Simulation summary

At the PET-OMat-S+D3(BJ) (machine-learned potential) level, HgZn2SSe2 in Imm2 shows a bulk modulus of 60 GPa.